Calculated properties

## ZnPt(CN)4 (P42/mcm)
HSE06 results
calculated least direct gap: 5.58 eV
calculated band gap with spin-orbit coupling: 5.18 eV
calculated least direct gap with spin-orbit coupling: 5.23 eV

## RhPdPt2 (P4/mmm)
r2SCAN results
shear modulus: 88.8 GPa
Young's modulus: 236 GPa
Poisson ratio: 0.33
density: 16.7 g/cm³
hydrostatic bulk modulus: 232 GPa
universal anisotropy index: 0.52

## HfZn (Cmcm)
r2SCAN results
states at the Fermi level per eV per atom of its element (Hf 5d): 1.18
states at the Fermi level per eV per atom of its element (Zn 3d): 0.028

## Ra3Ga2Ge4O14 (P321)
r2SCAN results
calculated least direct gap: 2.80 eV
calculated band gap with spin-orbit coupling: 2.64 eV

## Ti5Fe4Au (P4/mmm)
r2SCAN results
mean Bader basin volume (Ti): 10.3 Å³
mean Bader basin volume (Fe): 17.0 Å³
mean Bader basin volume (Au): 22.6 Å³

## La3SbI3 (I4132)
r²SCAN+rVV10 results
remark: metallic, and in good metals electrons carry most of the heat
bulk over shear modulus: 2.17
longitudinal sound speed: 3.01 km/s
transverse sound speed: 1.61 km/s
mean sound speed: 1.80 km/s
Debye temperature: 159 K
minimum lattice thermal conductivity: 0.31 W/(m K)

## Ba3AgPdO6 (R-3c)
r2SCAN results
electrons per atom (filled shells, O 2p): 5.1
band centre from the Fermi level (filled shells, O 2p): -2.41 eV

## MgGa5Al (P4/mmm)
r2SCAN results
elastic constant (C11): 107 GPa
elastic constant (C12): 29.2 GPa
elastic constant (C13): 47.8 GPa
elastic constant (C33): 86.1 GPa
elastic constant (C44): 10.6 GPa
elastic constant (C66): 21.5 GPa